compound  symmetry  system  theory  result  expt.
Sc₄SnN₃  P6₃/mmc, hexagonal  119Sn Mössbauer spectrum  r²SCAN  tin isomer shift referenced to SnO₂ or CaSnO₃ 2.12 mm/s; QS(Sn) 2.63 mm/s; electric field gradient V_zz at Sn -31.7 ×10²¹ V/m²; Sn-site field-gradient asymmetry parameter 0.00  -
ZrPt₈Al₂  Immm, orthorhombic  -  r²SCAN  bulk resistivity times mean free path along the axis where the product is largest 17.7 ×10⁻¹⁶ Ω m²  -
Ba₄CaCl₁₀  R3̄m, rhombohedral  -  HSE  calculated smallest direct gap 6.46 eV; calculated band gap with SOC 6.45 eV  -
Ce2Ru2In3  Pnma  -  r²SCAN  In 5s electron count per atom (filled states) 1.0; barycentre of the filled part of the In 5s band referenced to the Fermi energy -5.97 eV; In 5p electron count per atom (filled states) 2.0; barycentre of the filled part of the In 5p band referenced to the Fermi energy -2.51 eV  -
thallium bismuth sulfide  R3̄m, rhombohedral  -  GW (G0W0@r²SCAN)  calculated electronic band gap 0.93 eV  band gap = 0.4 eV
K₂Ac₂Zr₃O₁₀  I4/mmm, tetragonal  -  r²SCAN + spin-orbit coupling  valence-band spin splitting 0.00 meV; linear spin-splitting coefficient for holes 0.00 eV Å; spin-orbit-induced spin splitting in the conduction band 0.00 meV; spin-splitting strength α in the conduction band 0.00 eV Å  -
Co₂FeGa  P4/mmm, tetragonal  -  r²SCAN  Co 3d electron count per atom (filled states) 7.9; barycentre of the filled part of the Co 3d band referenced to the Fermi energy -2.47 eV; Fe 3d electron count per atom (filled states) 6.6; barycentre of the filled part of the Fe 3d band referenced to the Fermi energy -3.54 eV; Ga 4s electron count per atom (filled states) 1.1; barycentre of the filled part of the Ga 4s band referenced to the Fermi energy -7.88 eV  -
LaPd2GaGe  P4/nmm  -  r²SCAN  bulk resistivity times mean free path along the axis where the product is largest 17.7 ×10⁻¹⁶ Ω m²  -
Y3Mg2Ag  P4/mmm  -  r²SCAN  mean Bader charge on yttrium atoms 1.21 e; mean Bader charge on magnesium atoms -0.85 e; mean Bader charge on silver atoms -1.93 e  -
SrNiCuSi  P3̄m1, trigonal  -  r²SCAN  Sr 4d PDOS at E_F (states/eV/Sr atom) 0.35; Ni 3d PDOS at E_F (states/eV/Ni atom) 0.49; Cu 3d PDOS at E_F (states/eV/Cu atom) 0.070; Si 3p PDOS at E_F (states/eV/Si atom) 0.30  -
AgNb₂O₆  P2₁/c, monoclinic  -  r²SCAN  calculated smallest direct gap 0.69 eV  -
Ca₁₃Y₆F₄₃  R3, rhombohedral  -  r²SCAN  ΔE_f -4.29 eV/atom  -
CsPaV2O8  P-3m1  -  r²SCAN  formation energy relative to the convex hull 0.0 meV per atom; crystal binding energy relative to isolated atoms 6.21 eV/atom; density ρ 4.00 g/cm^3; spin-orbit-corrected formation energy per atom -2.959 eV/atom  -
KTeO2F  P21/c  -  r²SCAN  calculated lowest direct energy gap with spin–orbit effects 4.12 eV  -
C₁₂H₁₆N₃O₂  C2/c, monoclinic  -  r²SCAN+rVV10  density of states effective mass for electrons 6.5 m_0; effective density of states in the conduction band at room temperature 4.2e+20 cm^-3; energy of the next same-spin conduction band above the lowest conduction band 0.00 eV; energy separation to the opposite-spin conduction band minimum 0.51 eV; hole mass 32 m_0; m_h* (DOS) 11 m_0  -
SrZn₄  I4/mmm, tetragonal  -  r²SCAN  bulk resistivity times mean free path along the axis where the product is largest 13.9 ×10⁻¹⁶ Ω m²  -